{"formula": "individual Nb adatom at the Rh(111) B-step with triangular microfacets", "xc": "transition-state theory on r2SCAN+rVV10 with PBEsol's prefactor", "remark": "this method missed its lab check on barriers; the adatom is metastable, as it's lower once it enters or rearranges the surface; the slab's magnetism may be an artefact; the prefactor is assumed, and may be tenfold off; only a scale, as the barrier is under 3 kT", "interlayer mass-transport rate per path, exchange mechanism, downward, at 25 °C [s⁻¹]": 1.2e+12, "interlayer mass-transport rate per path, exchange mechanism, downward, at 100 °C [s⁻¹]": 1.4e+12, "interlayer mass-transport rate per path, exchange mechanism, downward, at 250 °C [s⁻¹]": 1.7e+12, "interlayer mass-transport rate per path, exchange mechanism, downward, at 400 °C [s⁻¹]": 1.9e+12}
{"formula": "Hf/Mo(110), single adatom at a close-packed step", "xc": "transition-state theory on r2SCAN+rVV10", "remark": "this method missed its lab check on barriers; the program warned about an electronic state; the slab's magnetism may be an artefact; the prefactor is assumed, and may be tenfold off", "interlayer mass-transport rate per path, exchange mechanism, downward, at 25 °C [s⁻¹]": 5.4e-05, "interlayer mass-transport rate per path, exchange mechanism, downward, at 100 °C [s⁻¹]": 0.10, "interlayer mass-transport rate per path, exchange mechanism, downward, at 250 °C [s⁻¹]": 590, "interlayer mass-transport rate per path, exchange mechanism, downward, at 400 °C [s⁻¹]": 70000}
{"formula": "a single Cu adatom at a B step (with a triangular microfacet) of Mg(0001)", "xc": "transition-state theory on PBEsol with r2SCAN+rVV10's prefactor", "remark": "the same calculation in r2SCAN+rVV10 missed its lab check on barriers; the adatom is metastable, as it's lower once it enters or rearranges the surface; the prefactor is assumed, and may be tenfold off; only a scale, as the barrier is under 3 kT", "interlayer mass-transport rate per path, exchange mechanism, downward, at 25 °C [s⁻¹]": 2e+12, "interlayer mass-transport rate per path, exchange mechanism, downward, at 100 °C [s⁻¹]": 2e+12, "interlayer mass-transport rate per path, exchange mechanism, downward, at 250 °C [s⁻¹]": 2.1e+12, "interlayer mass-transport rate per path, exchange mechanism, downward, at 400 °C [s⁻¹]": 2.1e+12}
{"formula": "a single Zn adatom at an A step (with a square microfacet) of Re(0001)", "xc": "transition-state theory on RPBE with r2SCAN+rVV10's prefactor", "remark": "the same calculation in r2SCAN+rVV10 missed its lab check on barriers; the prefactor is assumed, and may be tenfold off", "interlayer mass-transport rate per path, exchange mechanism, downward, at 25 °C [s⁻¹]": 0.0047, "interlayer mass-transport rate per path, exchange mechanism, downward, at 100 °C [s⁻¹]": 4.1, "interlayer mass-transport rate per path, exchange mechanism, downward, at 250 °C [s⁻¹]": 9200, "interlayer mass-transport rate per path, exchange mechanism, downward, at 400 °C [s⁻¹]": 670000}
{"formula": "Ni/Nb(110), single adatom at a close-packed step", "xc": "transition-state theory on PBEsol", "remark": "the same calculation in r2SCAN+rVV10 missed its lab check on barriers; the prefactor is assumed, and may be tenfold off", "interlayer mass-transport rate per path, exchange mechanism, downward, at 25 °C [s⁻¹]": 4100, "interlayer mass-transport rate per path, exchange mechanism, downward, at 100 °C [s⁻¹]": 220000, "interlayer mass-transport rate per path, exchange mechanism, downward, at 250 °C [s⁻¹]": 2.1e+07, "interlayer mass-transport rate per path, exchange mechanism, downward, at 400 °C [s⁻¹]": 2.6e+08}
{"formula": "a single Ta adatom at a close-packed step of V(110)", "xc": "transition-state theory on RPBE with PBEsol's prefactor", "remark": "the same calculation in r2SCAN+rVV10 missed its lab check on barriers; the adatom is metastable, as it's lower once it enters or rearranges the surface; the prefactor is assumed, and may be tenfold off; only a scale, as the barrier is under 3 kT", "interlayer mass-transport rate per path, exchange mechanism, downward, at 250 °C [s⁻¹]": 1.4e+11, "interlayer mass-transport rate per path, exchange mechanism, downward, at 400 °C [s⁻¹]": 2.4e+11}
{"formula": "isolated Pt adatom at the A-type step (square microfacet) of Ag(111)", "xc": "transition-state theory on RPBE with r2SCAN+rVV10's prefactor", "remark": "the same calculation in r2SCAN+rVV10 missed its lab check on barriers; the adatom is metastable, as it's lower once it enters or rearranges the surface; the prefactor is assumed, and may be tenfold off", "interlayer mass-transport rate per path, exchange mechanism, downward, at 25 °C [s⁻¹]": 3.7e+10}
{"formula": "a single Nb adatom at a close-packed step of Ta(110)", "xc": "transition-state theory on r2SCAN+rVV10 with PBEsol's prefactor", "remark": "this method missed its lab check on barriers; the slab's magnetism may be an artefact; the prefactor is assumed, and may be tenfold off", "interlayer mass-transport rate per path, exchange mechanism, downward, at 25 °C [s⁻¹]": 520000, "interlayer mass-transport rate per path, exchange mechanism, downward, at 100 °C [s⁻¹]": 1.1e+07, "interlayer mass-transport rate per path, exchange mechanism, downward, at 250 °C [s⁻¹]": 3.5e+08, "interlayer mass-transport rate per path, exchange mechanism, downward, at 400 °C [s⁻¹]": 2.4e+09}
{"formula": "individual Ru adatom at the Hf(0001) B-step with triangular microfacets", "xc": "transition-state theory on r2SCAN+rVV10 with PBEsol's prefactor", "remark": "this method missed its lab check on barriers; the adatom is metastable, as it's lower once it enters or rearranges the surface; the program warned about an electronic state; the slab's magnetism may be an artefact; the prefactor is assumed, and may be tenfold off", "interlayer mass-transport rate per path, exchange mechanism, downward, at 25 °C [s⁻¹]": 1.4e+07, "interlayer mass-transport rate per path, exchange mechanism, downward, at 100 °C [s⁻¹]": 1.6e+08, "interlayer mass-transport rate per path, exchange mechanism, downward, at 250 °C [s⁻¹]": 2.8e+09, "interlayer mass-transport rate per path, exchange mechanism, downward, at 400 °C [s⁻¹]": 1.3e+10}
{"formula": "individual Pt adatom at the Co(0001) B-step with triangular microfacets", "xc": "transition-state theory on RPBE", "remark": "the same calculation in r2SCAN+rVV10 missed its lab check on barriers; the adatom is metastable, as it's lower once it enters or rearranges the surface; the prefactor is assumed, and may be tenfold off; only a scale, as the barrier is under 3 kT", "interlayer mass-transport rate per path, exchange mechanism, downward, at 250 °C [s⁻¹]": 1.2e+11, "interlayer mass-transport rate per path, exchange mechanism, downward, at 400 °C [s⁻¹]": 2.1e+11}
{"formula": "individual Sb adatom at the Au(111) B-step with triangular microfacets", "xc": "transition-state theory on RPBE with r2SCAN+rVV10's prefactor", "remark": "the same calculation in r2SCAN+rVV10 missed its lab check on barriers; the prefactor is assumed, and may be tenfold off", "interlayer mass-transport rate per path, exchange mechanism, downward, at 25 °C [s⁻¹]": 2.5e+08, "interlayer mass-transport rate per path, exchange mechanism, downward, at 100 °C [s⁻¹]": 1.6e+09, "interlayer mass-transport rate per path, exchange mechanism, downward, at 250 °C [s⁻¹]": 1.3e+10, "interlayer mass-transport rate per path, exchange mechanism, downward, at 400 °C [s⁻¹]": 4.2e+10}
{"formula": "individual In adatom at the Al(111) B-step with triangular microfacets", "xc": "transition-state theory on r2SCAN+rVV10", "remark": "this method missed its lab check on barriers; the prefactor is assumed, and may be tenfold off", "interlayer mass-transport rate per path, exchange mechanism, downward, at 25 °C [s⁻¹]": 6e+08, "interlayer mass-transport rate per path, exchange mechanism, downward, at 100 °C [s⁻¹]": 2.7e+09, "interlayer mass-transport rate per path, exchange mechanism, downward, at 250 °C [s⁻¹]": 1.5e+10, "interlayer mass-transport rate per path, exchange mechanism, downward, at 400 °C [s⁻¹]": 3.9e+10}
{"formula": "isolated Zr adatom at the A-type step (square microfacet) of Cu(111)", "xc": "transition-state theory on RPBE with r2SCAN+rVV10's prefactor", "remark": "the same calculation in r2SCAN+rVV10 missed its lab check on barriers; the adatom is metastable, as it's lower once it enters or rearranges the surface; the prefactor is assumed, and may be tenfold off; only a scale, as the barrier is under 3 kT", "interlayer mass-transport rate per path, exchange mechanism, downward, at 25 °C [s⁻¹]": 9e+11, "interlayer mass-transport rate per path, exchange mechanism, downward, at 100 °C [s⁻¹]": 1e+12, "interlayer mass-transport rate per path, exchange mechanism, downward, at 250 °C [s⁻¹]": 1.2e+12, "interlayer mass-transport rate per path, exchange mechanism, downward, at 400 °C [s⁻¹]": 1.3e+12}
{"formula": "Pd/Pt(100), single adatom at a close-packed step", "xc": "transition-state theory on RPBE with r2SCAN+rVV10's prefactor", "remark": "the same calculation in r2SCAN+rVV10 missed its lab check on barriers; the prefactor is assumed, and may be tenfold off", "interlayer mass-transport rate per path, exchange mechanism, downward, at 25 °C [s⁻¹]": 3.7e-07, "interlayer mass-transport rate per path, exchange mechanism, downward, at 100 °C [s⁻¹]": 0.0023, "interlayer mass-transport rate per path, exchange mechanism, downward, at 250 °C [s⁻¹]": 47, "interlayer mass-transport rate per path, exchange mechanism, downward, at 400 °C [s⁻¹]": 12000}